DFT results

RhAl (Pm-3m), free-standing 3.13 nm thick (100) film, 21 atomic layers, both faces Al-terminated, 300 K, current along [011] | r2SCAN (remark: not checked against measurements; magnetic here, unlike the bulk, perhaps spuriously) | ballistic conductance per unit width 18.7 G₀/nm | area-specific ballistic conductance G_bal/A 0.463 ×10¹⁵ S/m² | ballistic conductance per unit area relative to bulk 1.13 | (σ/τ)/(σ/τ)_bulk at equal constant τ 0.934 | proportion of the ballistic conductance G_bal in the spin channel with the higher transmission 50 %
cubic Pt (Fm-3m), freestanding 2.94 nm (100) film, 15 monolayers, 300 K, transport along [011] | PBEsol (remark: not checked against measurements) | conductance per unit width in the ballistic limit (Fermi energy shifted by -0.2 eV) 67.7 G₀/nm | conductance per unit width in the ballistic limit (Fermi energy shifted by -0.1 eV) 67.7 G₀/nm | conductance per unit width in the ballistic limit (Fermi energy shifted by +0.1 eV) 56.7 G₀/nm | conductance per unit width in the ballistic limit (Fermi energy shifted by +0.2 eV) 50.5 G₀/nm
WC (P-6m2), free-standing 0.76 nm thick (10-10) film, 6 atomic layers, unlike faces with the top one C-terminated, 300 K, current along [1-210] | PBEsol on rescaled r2SCAN geometries (remark: not checked against measurements; a lower magnetic state may have been missed; functionals differ widely on its moments) | ballistic conductance per unit width 11.6 G₀/nm | area-specific ballistic conductance G_bal/A 1.19 ×10¹⁵ S/m² | ballistic conductance per unit area relative to bulk 3.91 | (σ/τ)/(σ/τ)_bulk at equal constant τ 3.40
Ta (Im-3m), free-standing 0.67 nm thick (111) film, 7 atomic layers, 300 K, current along [1-21] | PBEsol + non-self-consistent spin-orbit coupling on rescaled r2SCAN geometries (remark: not checked against measurements; functionals differ widely on its moments) | conductance per unit width in the ballistic limit (Fermi energy shifted by -0.2 eV) 6.47 G₀/nm | conductance per unit width in the ballistic limit (Fermi energy shifted by -0.1 eV) 6.44 G₀/nm | conductance per unit width in the ballistic limit (Fermi energy shifted by +0.1 eV) 5.04 G₀/nm | conductance per unit width in the ballistic limit (Fermi energy shifted by +0.2 eV) 4.46 G₀/nm
Cu (Fm-3m), free-standing 0.54 nm thick (100) film, 3 atomic layers, 300 K, current along [001] | RPBE on rescaled r2SCAN geometries (remark: not checked against measurements) | ballistic conductance per unit width 8.31 G₀/nm | area-specific ballistic conductance G_bal/A 1.17 ×10¹⁵ S/m² | ballistic conductance per unit area relative to bulk 1.11 | (σ/τ)/(σ/τ)_bulk at equal constant τ 1.06
orthorhombic IrSi (Pnma), freestanding 0.83 nm (100) film, slab of 9 atomic planes cleaved to leave Si 1.00 Å above the underlying Ir plane on each face, conduction along [010] at 300 K | r2SCAN (remark: not checked against measurements) | conductance per unit width in the ballistic limit (Fermi energy shifted by -0.2 eV) 7.42 G₀/nm | conductance per unit width in the ballistic limit (Fermi energy shifted by -0.1 eV) 6.72 G₀/nm | conductance per unit width in the ballistic limit (Fermi energy shifted by +0.1 eV) 5.98 G₀/nm | conductance per unit width in the ballistic limit (Fermi energy shifted by +0.2 eV) 5.71 G₀/nm
Os (P63/mmc), free-standing 1.1 nm thick (11-20) film, 8 atomic layers, 300 K, current along [1-100] | PBEsol + non-self-consistent spin-orbit coupling on rescaled r2SCAN geometries (remark: not checked against measurements; the relaxation wasn't fully converged; functionals differ widely on its moments) | ballistic conductance per unit width 7.19 G₀/nm | area-specific ballistic conductance G_bal/A 0.510 ×10¹⁵ S/m² | ballistic conductance per unit area relative to bulk 0.467 | (σ/τ)/(σ/τ)_bulk at equal constant τ 0.123
cubic RuAl (Pm-3m), freestanding 2.95 nm (110) film, slab of 14 atomic layers, ordered F adlayer (7.9 atoms/nm²) on the top surface, 300 K, transport along [1-10] | RPBE on rescaled r2SCAN geometries (remark: not checked against measurements; functionals differ widely on its moments) | conductance per unit width in the ballistic limit (Fermi energy shifted by -0.2 eV) 37.0 G₀/nm | conductance per unit width in the ballistic limit (Fermi energy shifted by -0.1 eV) 33.8 G₀/nm | conductance per unit width in the ballistic limit (Fermi energy shifted by +0.1 eV) 29.3 G₀/nm | conductance per unit width in the ballistic limit (Fermi energy shifted by +0.2 eV) 25.8 G₀/nm
hexagonal Co (P63/mmc), freestanding 0.99 nm (0001) film, 5 monolayers, 300 K, transport along [1-100] | PBEsol (remark: not checked against measurements; a lower magnetic state may have been missed) | ballistic conductance per unit width 16.0 G₀/nm | area-specific ballistic conductance G_bal/A 1.25 ×10¹⁵ S/m² | ballistic conductance per unit area relative to bulk 1.15 | (σ/τ)/(σ/τ)_bulk at equal constant τ 1.19 | ratio of majority-spin to total ballistic conductance 39 %
hexagonal MoP (P-6m2), freestanding 3.02 nm (0001) film, 19 atomic layers, P-terminated on both sides, T = 300 K, transport along [1-100] | PBEsol + non-self-consistent spin-orbit coupling on rescaled r2SCAN geometries (remark: not checked against measurements) | conductance per unit width in the ballistic limit (Fermi energy shifted by -0.2 eV) 20.1 G₀/nm | conductance per unit width in the ballistic limit (Fermi energy shifted by -0.1 eV) 20.6 G₀/nm | conductance per unit width in the ballistic limit (Fermi energy shifted by +0.1 eV) 22.9 G₀/nm | conductance per unit width in the ballistic limit (Fermi energy shifted by +0.2 eV) 22.1 G₀/nm
cubic Mo (Im-3m), freestanding 1.73 nm (100) film, 11 monolayers, 300 K, transport along [001] | RPBE on rescaled r2SCAN geometries (remark: not checked against measurements) | conductance per unit width in the ballistic limit (Fermi energy shifted by -0.2 eV) 16.0 G₀/nm | conductance per unit width in the ballistic limit (Fermi energy shifted by -0.1 eV) 17.3 G₀/nm | conductance per unit width in the ballistic limit (Fermi energy shifted by +0.1 eV) 19.6 G₀/nm | conductance per unit width in the ballistic limit (Fermi energy shifted by +0.2 eV) 21.3 G₀/nm
hexagonal Ru (P63/mmc), freestanding 1.17 nm (10-10) film, 10 atomic layers, both surfaces Ru-terminated and cleaved 0.78 Å above the next layer, T = 300 K, transport along [0001] | r2SCAN (remark: not checked against measurements; magnetic here, unlike the bulk, perhaps spuriously; functionals differ widely on its moments) | conductance per unit width in the ballistic limit (Fermi energy shifted by -0.2 eV) 17.0 G₀/nm | conductance per unit width in the ballistic limit (Fermi energy shifted by -0.1 eV) 17.1 G₀/nm | conductance per unit width in the ballistic limit (Fermi energy shifted by +0.1 eV) 15.5 G₀/nm | conductance per unit width in the ballistic limit (Fermi energy shifted by +0.2 eV) 15.6 G₀/nm
cubic NiAl (Pm-3m), freestanding 0.61 nm (110) film, 3 monolayers, 300 K, transport along [1-10] | PBEsol on rescaled r2SCAN geometries (remark: not checked against measurements) | ballistic conductance per unit width 6.92 G₀/nm | area-specific ballistic conductance G_bal/A 0.882 ×10¹⁵ S/m² | ballistic conductance per unit area relative to bulk 0.856 | (σ/τ)/(σ/τ)_bulk at equal constant τ 0.812
orthorhombic NiSi (Pnma), freestanding 0.84 nm (001) film, 12 atomic layers, Si termination top and bottom, bulk-truncated d12(Si–Ni) = 0.59 Å, ordered Cl adatoms (5.9 nm⁻²) on the top face only, 300 K, I ∥ [100] | RPBE on rescaled r2SCAN geometries (remark: not checked against measurements) | conductance per unit width in the ballistic limit (Fermi energy shifted by -0.2 eV) 4.18 G₀/nm | conductance per unit width in the ballistic limit (Fermi energy shifted by -0.1 eV) 4.79 G₀/nm | conductance per unit width in the ballistic limit (Fermi energy shifted by +0.1 eV) 3.88 G₀/nm | conductance per unit width in the ballistic limit (Fermi energy shifted by +0.2 eV) 4.36 G₀/nm
cubic Ir (Fm-3m), freestanding 0.68 nm (110) film, slab of 5 atomic layers, ordered N adlayer (9.5 atoms/nm²) on the top surface, 300 K, transport along [1-10] | r2SCAN (remark: not checked against measurements; the adsorbed layer is unstable against desorbing as molecules) | ballistic conductance per unit width 11.0 G₀/nm | area-specific ballistic conductance G_bal/A 1.25 ×10¹⁵ S/m² | ballistic conductance per unit area relative to bulk 0.625 | (σ/τ)/(σ/τ)_bulk at equal constant τ 0.425
tetragonal TaAs (I41md), freestanding 0.52 nm (100) film, 3 monolayers, 300 K, transport along [010] | PBEsol on rescaled r2SCAN geometries (remark: not checked against measurements) | conductance per unit width in the ballistic limit (Fermi energy shifted by -0.2 eV) 3.70 G₀/nm | conductance per unit width in the ballistic limit (Fermi energy shifted by -0.1 eV) 4.22 G₀/nm | conductance per unit width in the ballistic limit (Fermi energy shifted by +0.1 eV) 3.00 G₀/nm | conductance per unit width in the ballistic limit (Fermi energy shifted by +0.2 eV) 2.07 G₀/nm
cubic TiN (Fm-3m), freestanding 2.33 nm (100) film, 11 monolayers, 300 K, transport along [001] | r2SCAN (remark: not checked against measurements) | conductance per unit width in the ballistic limit (Fermi energy shifted by -0.2 eV) 31.5 G₀/nm | conductance per unit width in the ballistic limit (Fermi energy shifted by -0.1 eV) 32.6 G₀/nm | conductance per unit width in the ballistic limit (Fermi energy shifted by +0.1 eV) 33.8 G₀/nm | conductance per unit width in the ballistic limit (Fermi energy shifted by +0.2 eV) 34.8 G₀/nm
cubic CoAl (Pm-3m), freestanding 1.4 nm (110) film, 7 monolayers, 300 K, transport along [001] | PBEsol (remark: not checked against measurements) | ballistic conductance per unit width 11.2 G₀/nm | area-specific ballistic conductance G_bal/A 0.621 ×10¹⁵ S/m² | ballistic conductance per unit area relative to bulk 1.28 | (σ/τ)/(σ/τ)_bulk at equal constant τ 0.937
cubic Rh (Fm-3m), freestanding 0.76 nm (100) film, slab of 4 atomic layers, ordered N adlayer (6.9 atoms/nm²) on the top surface, 300 K, transport along [001] | r2SCAN (remark: not checked against measurements) | conductance per unit width in the ballistic limit (Fermi energy shifted by -0.2 eV) 14.2 G₀/nm | conductance per unit width in the ballistic limit (Fermi energy shifted by -0.1 eV) 15.5 G₀/nm | conductance per unit width in the ballistic limit (Fermi energy shifted by +0.1 eV) 12.4 G₀/nm | conductance per unit width in the ballistic limit (Fermi energy shifted by +0.2 eV) 13.3 G₀/nm
cubic Al3Sc (Pm-3m), freestanding 1.89 nm (111) film, slab of 8 atomic layers, ordered O adlayer (3.5 atoms/nm²) on the top surface, 300 K, transport along [1-21] | RPBE on rescaled r2SCAN geometries (remark: not checked against measurements) | conductance per unit width in the ballistic limit (Fermi energy shifted by -0.2 eV) 9.57 G₀/nm | conductance per unit width in the ballistic limit (Fermi energy shifted by -0.1 eV) 8.85 G₀/nm | conductance per unit width in the ballistic limit (Fermi energy shifted by +0.1 eV) 8.01 G₀/nm | conductance per unit width in the ballistic limit (Fermi energy shifted by +0.2 eV) 8.73 G₀/nm
cubic CoSi2 (Fm-3m), freestanding 1.23 nm (111) film, 12 atomic layers, Si termination top and bottom, bulk-truncated d12(Si–Co) = 0.77 Å, ordered Cl adatoms (8.2 nm⁻²) on the top face only, 300 K, I ∥ [1-21] | r2SCAN (remark: not checked against measurements) | ballistic conductance per unit width 10.9 G₀/nm | area-specific ballistic conductance G_bal/A 0.690 ×10¹⁵ S/m² | ballistic conductance per unit area relative to bulk 0.850 | (σ/τ)/(σ/τ)_bulk at equal constant τ 0.664 | G_bal/G_bal,clean along the same crystal direction 0.811
IrAl (Pm-3m), free-standing 0.64 nm thick (110) film, 3 atomic layers, with 7.9 F atoms/nm² adsorbed in an ordered layer on the top face, 300 K, current along [1-10] | PBEsol on rescaled r2SCAN geometries (remark: not checked against measurements) | ballistic conductance per unit width 3.79 G₀/nm | area-specific ballistic conductance G_bal/A 0.463 ×10¹⁵ S/m² | ballistic conductance per unit area relative to bulk 1.44 | (σ/τ)/(σ/τ)_bulk at equal constant τ 0.886 | G_bal/G_bal,clean along the same crystal direction 0.535
orthorhombic Ni2Si (Pnma), freestanding 0.18 nm (010) film, thickness 1 ML, temperature 300 K, current direction [100] | RPBE on rescaled r2SCAN geometries (remark: not checked against measurements) | conductance per unit width in the ballistic limit (Fermi energy shifted by -0.2 eV) 3.59 G₀/nm | conductance per unit width in the ballistic limit (Fermi energy shifted by -0.1 eV) 3.00 G₀/nm | conductance per unit width in the ballistic limit (Fermi energy shifted by +0.1 eV) 3.17 G₀/nm | conductance per unit width in the ballistic limit (Fermi energy shifted by +0.2 eV) 3.39 G₀/nm
WSi2 (I4/mmm), free-standing 1.36 nm thick (110) film, 6 atomic layers, 300 K, current along [1-1-1] | r2SCAN (remark: not checked against measurements) | conductance per unit width in the ballistic limit (Fermi energy shifted by -0.2 eV) 7.91 G₀/nm | conductance per unit width in the ballistic limit (Fermi energy shifted by -0.1 eV) 7.80 G₀/nm | conductance per unit width in the ballistic limit (Fermi energy shifted by +0.1 eV) 5.77 G₀/nm | conductance per unit width in the ballistic limit (Fermi energy shifted by +0.2 eV) 5.28 G₀/nm
tetragonal CuAl2 (I4/mcm), freestanding 0.57 nm (110) film, 5 atomic planes, both surfaces truncated at the Al plane 1.35 Å above the next Al plane, ordered array of 4.9 H adatoms per nm² on the upper surface, current in the [1-1-1] direction at 300 K | PBEsol on rescaled r2SCAN geometries (remark: not checked against measurements) | ballistic conductance per unit width 6.22 G₀/nm | area-specific ballistic conductance G_bal/A 0.850 ×10¹⁵ S/m² | ballistic conductance per unit area relative to bulk 0.865 | (σ/τ)/(σ/τ)_bulk at equal constant τ 0.554 | G_bal/G_bal,clean along the same crystal direction 0.761
cubic CoSi (P213), freestanding 1.27 nm (111) film, Co-terminated upper face with the next Si layer 0.71 Å below the cut, dissimilar lower face, 20 atomic layers, I ∥ [10-1] at 300 K | PBEsol on rescaled r2SCAN geometries (remark: not checked against measurements; functionals differ widely on its moments) | conductance per unit width in the ballistic limit (Fermi energy shifted by -0.2 eV) 3.64 G₀/nm | conductance per unit width in the ballistic limit (Fermi energy shifted by -0.1 eV) 3.05 G₀/nm | conductance per unit width in the ballistic limit (Fermi energy shifted by +0.1 eV) 2.54 G₀/nm | conductance per unit width in the ballistic limit (Fermi energy shifted by +0.2 eV) 2.48 G₀/nm
cubic Ag (Fm-3m), freestanding 1.19 nm (111) film, 5 monolayers, 300 K, transport along [10-1] | PBEsol + non-self-consistent spin-orbit coupling on rescaled r2SCAN geometries (remark: not checked against measurements) | conductance per unit width in the ballistic limit (Fermi energy shifted by -0.2 eV) 14.0 G₀/nm | conductance per unit width in the ballistic limit (Fermi energy shifted by -0.1 eV) 14.0 G₀/nm | conductance per unit width in the ballistic limit (Fermi energy shifted by +0.1 eV) 14.2 G₀/nm | conductance per unit width in the ballistic limit (Fermi energy shifted by +0.2 eV) 14.4 G₀/nm
cubic RuSi (Pm-3m), freestanding 1.77 nm (111) film, 21 atomic layers, Si-terminated on both sides, T = 300 K, transport along [1-21] | r2SCAN (remark: not checked against measurements) | conductance per unit width in the ballistic limit (Fermi energy shifted by -0.2 eV) 10.9 G₀/nm | conductance per unit width in the ballistic limit (Fermi energy shifted by -0.1 eV) 10.3 G₀/nm | conductance per unit width in the ballistic limit (Fermi energy shifted by +0.1 eV) 9.38 G₀/nm | conductance per unit width in the ballistic limit (Fermi energy shifted by +0.2 eV) 8.42 G₀/nm
cubic Au (Fm-3m), freestanding 0.95 nm (111) film, 4 monolayers, 300 K, transport along [1-21] | RPBE on rescaled r2SCAN geometries (remark: not checked against measurements) | ballistic conductance per unit width 10.6 G₀/nm | area-specific ballistic conductance G_bal/A 0.850 ×10¹⁵ S/m² | ballistic conductance per unit area relative to bulk 1.02 | (σ/τ)/(σ/τ)_bulk at equal constant τ 1.03
ZrN (Fm-3m), free-standing 0.65 nm thick (110) film, 4 atomic layers, 300 K, current along [1-10] | PBEsol + non-self-consistent spin-orbit coupling on rescaled r2SCAN geometries (remark: not checked against measurements; functionals differ widely on its moments) | conductance per unit width in the ballistic limit (Fermi energy shifted by -0.2 eV) 6.51 G₀/nm | conductance per unit width in the ballistic limit (Fermi energy shifted by -0.1 eV) 6.40 G₀/nm | conductance per unit width in the ballistic limit (Fermi energy shifted by +0.1 eV) 7.20 G₀/nm | conductance per unit width in the ballistic limit (Fermi energy shifted by +0.2 eV) 9.01 G₀/nm
cubic PtAl (P213), freestanding 0.24 nm (100) film, slab of 2 atomic layers ending in Al/Pt on each side, both truncated 0.92 Å above the next Al/Pt plane, 300 K, current flow along the in-plane <100> axis of lower conductance | PBEsol on rescaled r2SCAN geometries (remark: not checked against measurements) | ballistic conductance per unit width 4.13 G₀/nm | area-specific ballistic conductance G_bal/A 1.31 ×10¹⁵ S/m² | ballistic conductance per unit area relative to bulk 6.29 | (σ/τ)/(σ/τ)_bulk at equal constant τ 12.1
tetragonal MoSi2 (I4/mmm), freestanding 0.39 nm (001) film, slab of 3 atomic planes cleaved to leave Si 1.29 Å above the underlying Mo plane on each face, conduction along [010] at 300 K | PBEsol on rescaled r2SCAN geometries (remark: not checked against measurements; the relaxation wasn't fully converged; functionals differ widely on its moments) | conductance per unit width in the ballistic limit (Fermi energy shifted by -0.2 eV) 7.24 G₀/nm | conductance per unit width in the ballistic limit (Fermi energy shifted by -0.1 eV) 7.68 G₀/nm | conductance per unit width in the ballistic limit (Fermi energy shifted by +0.1 eV) 8.22 G₀/nm | conductance per unit width in the ballistic limit (Fermi energy shifted by +0.2 eV) 6.82 G₀/nm